Simulation summary

La1 O2 Zn1 (P4/mmm, tetragonal)
functional: MACE-MPA-0 (machine-learned potential)
remark: doubtful: the cell and its end members may not have kept one structure
energy of mixing from ZnO and LaO in the F-43m structure: -65.46 meV/atom